amorphous InGaZnO4 (cooled at 3 K/ps), O atom (bonded to 2 Ga and 1 Zn; 3.37 Å from the defect) at interstitial H (charge -1; as a hydroxyl; nearest metals Ga at 2.3 Å, Zn at 2.4 Å, Zn at 2.5 Å, Zn at 2.6 Å and In at 2.6 Å) by r2SCAN (remark: not checked against measurements; a learned potential made the glass; it may ionize in a larger cell; metals trap two of the electrons, and in HSE06 such forms are almost never as stable as charge +1; without the cell's charged background, about 0.2 eV higher per unit of positive charge; with the core hole its sign may differ) → initial-state O 1s core-level shift (CLS) from the mean O binding energy in the defect-free film 0.28 eV, initial-state contribution to the O 1s binding energy shift, referenced to the same atom with no defect present 0.18 eV
gaseous SiH3(SH), name: (sulfanyl)silane by binary-encounter-Bethe (BEB) theory on G0W0 levels//ωB97X-D3(BJ) (remark: not checked against measurements) → electron energy at the peak of the ionisation cross section 60 eV
TaF5* → TaF4* + F* on I-precovered, Al-terminated Al3Ta(110) (2.9 I/nm²), 1.4 nm² surface supercell by rev-vdW-DF2 (remark: this method puts whole depositions too far uphill; an adsorbed state may be short-lived) → surface reaction energy ΔE, each adsorbate in its own cell -0.14 eV
Co(CH2CHCH2)(CO)3/Co(0001) by rev-vdW-DF2 (remark: this method missed its lab check on binding energies; a ligand is bound by another atom than usual) → ΔG of adsorption at 200 °C and a pressure of 10 Pa, harmonic adsorbate model -1.26 eV, ΔG of adsorption at 300 °C and a pressure of 10 Pa, harmonic adsorbate model -0.96 eV, ΔG of adsorption at 400 °C and a pressure of 10 Pa, harmonic adsorbate model -0.66 eV
Zr_i in amorphous W50Si20N30, relaxation started from the biggest holes in the network, averaged over sites by PBEsol on r²SCAN geometries (remark: not checked against measurements; a learned potential made the glass; the glass settled further at some sites) → incorporation energy with respect to bulk Zr -1.42 eV
amorphous In-Zn oxide (In:Zn = 1:3), Zn atom (bonded to 4 O; 2.41 Å from the defect) at interstitial H (charge +1; as a hydroxyl; nearest metals Zn at 2.3 Å, Zn at 2.4 Å, In at 2.7 Å, Zn at 2.9 Å and Zn at 3.2 Å) by r2SCAN (remark: not checked against measurements; a learned potential made the glass; includes a lasting rearrangement of the glass; without the cell's charged background, about 0.2 eV higher per unit of positive charge; with the core hole its sign may differ) → initial-state Zn 1s core-level shift (CLS) from the mean Zn binding energy in the defect-free film -0.07 eV, initial-state contribution to the Zn 1s binding energy shift, referenced to the same atom with no defect present 0.09 eV
CCHCHCHCC* + O* -> CCCHCHCC* + OH* on Rh (100) by RPBE//rev-vdW-DF2 → activation energy relative to the separately adsorbed reactants 1.54 eV
alpha-Al2O3 (R-3c, no. 167), substitutional Ni on the Al site, net magnetization 0 μB (q = +1), 1 μB (q = 0) by r2SCAN (remark: this method missed its lab check) → (+/0) donor level above the valence band 1.27 eV, (+/0) donor level below the conduction band 5.88 eV
an O vacancy near the interface of amorphous Al2O3 on β-Ga2O3(-201), 3.1 Å into the amorphous Al2O3 from interface 1 by HISS (remark: one site in one model; shallow levels aren't counted; a lower structure may be missing) → stable charge across the gap of β-Ga2O3 2 e
NH2/NH-terminated β-Si3N4(0001) (6.0 and 6.0 nm⁻², respectively), reaction N-SiF3* + NH3 → N-SiF2(NH2)* + HF (co-reactant's ligand exchange; following N-H* + SiF4 → N-SiF3* + HF; the grafted Si is bonded to one NH of the surface), 1.50 nm² surface cell by r²SCAN+rVV10 (remark: not checked against measurements) → adsorption energy E_ads of the reactant (negative = exothermic) -0.55 eV, ΔE_rxn (separated reactants → separated products) 0.91 eV, reaction energy ΔE from non-interacting reactants to adsorbed products, desorption not included 0.05 eV, desorption energy of the gas-phase product 0.86 eV
metathesis reaction WCl6 + GeH4 → WHCl5 + GeH3Cl in the gas phase by ωB97M-V//ωB97X-D3(BJ) (remark: not checked against measurements) → 298 K reaction enthalpy 1.6 kJ mol⁻¹, reaction Gibbs free energy (T = 100 °C, p = 1 bar) -16.2 kJ mol⁻¹, reaction Gibbs free energy (T = 200 °C, p = 1 bar) -21.1 kJ mol⁻¹, reaction Gibbs free energy (T = 300 °C, p = 1 bar) -26.0 kJ mol⁻¹, reaction Gibbs free energy (T = 400 °C, p = 1 bar) -30.9 kJ mol⁻¹
Y (P63/mmc), cleavage on the (01-12) plane, cut between atomic planes 1.42 Å apart by RPBE on rescaled r²SCAN geometries (remark: not checked against measurements) → ideal work of separation to form two surfaces relaxed with (1×1) periodicity 1.886 J m-2, ideal work of separation W_sep to create two unrelaxed surfaces 1.971 J m-2, rigid-block cohesive strength estimated at the separation of maximum traction in r2SCAN 7.91 GPa
adsorbed RuCl2(CO)3 reacting with adsorbed H to give adsorbed RuCl(CO)3 plus adsorbed HCl on the Al-terminated (100) surface of RuAl precovered with 13.0 H per nm², 1.07 nm² surface supercell by harmonic transition-state theory on r²SCAN+rVV10//rev-vdW-DF2 (remark: the same calculation in rev-vdW-DF2 missed its lab check on clean surfaces' barriers; the layer rearranges into a higher form than its reference, and a lower one may exist; it may split as it lands; only an estimate, as no saddle converged; may be too fast, as any rise to the separated fragments isn't counted) → log10 of the forward rate coefficient in s⁻¹ per surface site at 200 °C, for unit coverages of the reactants -13.7, log10 of the forward rate coefficient in s⁻¹ per surface site at 300 °C, for unit coverages of the reactants -8.9, log10 of the forward rate coefficient in s⁻¹ per surface site at 400 °C, for unit coverages of the reactants -5.6
amorphous In-Ga-Zn-O (In:Ga:Zn = 1:2:1), Ga atom (bonded to 5 O; to 4 O without the defect; 3.10 Å from the defect) at interstitial H (charge -1; as a hydroxyl; nearest metals In at 2.7 Å, In at 2.9 Å, Ga at 3.1 Å, Ga at 3.2 Å and In at 3.2 Å) by HSE06 on r²SCAN geometries (remark: such values missed their lab check; a learned potential made the glass; metals trap two of the electrons, and in HSE06 such forms are almost never as stable as charge +1; includes a lasting rearrangement of the glass) → NQCC C_Q for Ga-71 19.7 MHz
subsurface S_i at the Ni-terminated δ-Ni2Si(100) surface, lattice setting b < a < c, 1.9 × 10¹⁴ S atoms/cm², most stable site at depth ≤ 2.15 Å by rev-vdW-DF2 (remark: this method missed its lab check on pure metals; a host atom moved far off its site) → E_rel with respect to S_ads 2.44 eV
gas-phase CH3OH activation by Ru(CH2CHCHCH2)(CO)2 through oxidative addition to yield RuH(CH2CHCHCH2)(CH3O)(CO)2 by PW6B95-D3(BJ)//ωB97X-D3(BJ) (remark: the same calculation in ωB97M-V missed its lab check on transition metals' reaction enthalpies; a species has a lower, rearranged form) → 298 K reaction enthalpy 10.4 kJ mol⁻¹
a-InZnO (In:Zn = 5:1), O atom (bonded to 4 In; 2.48 Å from the defect) at an O vacancy (charge +2; the missing O was bonded to 3 In; nearest metals In at 1.9 Å, In at 2.0 Å, In at 2.2 Å, In at 3.7 Å and In at 3.9 Å) by HSE06 on r²SCAN geometries (remark: such values missed their lab check; a learned potential made the glass) → C_Q (e²qQ/h) of ¹⁷O 2.68 MHz
Ni/Si-terminated NiSi(010) with one Si atom in the outermost plane replaced by H, b<a<c, H to one side of the vacancy, vacancy creation included by BEEF-vdW on rescaled rev-vdW-DF2 geometries (remark: the same calculation in rev-vdW-DF2 missed its lab check on pure metals) → E_sub(H_Si), references ½ H2 gas and solid Si 0.53 eV, energy of the impurity at this site relative to the same kind of site 5.0 Å deep (negative means more stable here) -1.07 eV
amorphous hydrogenated silicon carbide (a-SiC:H) containing 42 at.% hydrogen (Si40C44H60 model), reaction Si-C + H2S → Si-SH + H-C of one molecule with one Si-C bond, at one 1.9 Å bond picked for a low transition state, with the attacked Si bonded to 4 C, and the leaving C to 4 Si at angles of 84°, 104° and 136° to the bond, at the transition state by r²SCAN+rVV10 (remark: the glass is a bond-switching model) → net charge on the attacked Si by Bader partitioning 2.63 e, Bader charge on the leaving C atom -2.07 e, AIM charge on the sulfur atom from the reactant molecule -0.48 e, Bader charge q(H) of the transferred atom -0.05 e
a-InGaO (In:Ga = 1:5), Ga atom (bonded to 4 O; to 5 O without the defect; 2.36 Å from the defect) at an O vacancy (charge +2; the missing O was bonded to 1 In and 2 Ga; nearest metals Ga at 2.4 Å, Ga at 2.6 Å, In at 2.6 Å, In at 3.0 Å and Ga at 3.1 Å) by r2SCAN (remark: not checked against measurements; a learned potential made the glass; includes a lasting rearrangement of the glass; without the cell's charged background, about 0.2 eV higher per unit of positive charge; with the core hole its sign may differ) → initial-state Ga 1s core-level shift (CLS) from the mean Ga binding energy in the defect-free film 0.18 eV, initial-state contribution to the Ga 1s binding energy shift, referenced to the same atom with no defect present 0.19 eV
AlN(0001), with NH2 on three in four of the top Al atoms and NH3 on the rest, after adsorbing 8.0 HCl per nm², 1.00 nm² cell by r²SCAN+rVV10 (remark: the polar slab has an unscreened field) → ΔE_vac vs. the unmodified surface (referenced to the potential deep in the slab) 1.67 eV
HfZrO4 (Pc, no. 7), La-La pair (La_Zr–La_Hf), polar orthorhombic phase, Hf and Zr in alternate (001) planes, charge -1, spin 1/2, about C1 symmetry, nucleus: O with 2 Hf at 2.14 to 2.21 Å, 1 O at 2.26 Å and 1 Zr at 2.26 Å, with the most spin by DD-PBE0 on HSE06 geometries (remark: this charge is never the stable one; the defect's images may have set the spin's place) → ¹⁷O Fermi contact term -54.9 MHz, axial component of the ¹⁷O hyperfine tensor, (A∥ − A_iso)/2 -86.3 MHz, CQ(¹⁷O) -8.14 MHz, site spin magnetisation (Voronoi-cell integration) 0.540 electrons
Ti5Si3 (P63/mcm, no. 193), vacancy-N pair (Va_Ti–N_i), vacancy on the 6g Ti site, in a hole beside the vacant site by r2SCAN (remark: not checked against measurements; a lower pair with a displaced host atom isn't counted; probably only metastable against splitting into two defects) → relative formation energy of N (most stable site = 0) under extreme Ti-rich conditions, at which a native defect forms at no energy cost 4.41 eV, relative formation energy of N (most stable site = 0) under extreme Si-rich conditions, at which a native defect forms at no energy cost 2.84 eV, defect formation energy relative to the lowest-energy N site, with chemical potentials halfway between their extremes 3.63 eV
Mn_4 cluster on the bare buckled-dimer Si(100) surface in its p(2×2) cell, unreacted with the surface by HSE06+D3(BJ)//r²SCAN+rVV10 (remark: the same calculation in r2SCAN+rVV10 missed its lab check; an atom lies within the surface; the heaped form may be barely stable, or a saddle; its magnetic state differs between methods; the flat form isn't level) → E(heaped or upright) − E(flat-lying) 0.93 eV